First-principles data

Compound	Method	Theoretical electronic band gap [eV]	measured
avicennite (Tl₂O₃)	r2SCAN+D3	0.00	band gap = 1.4 eV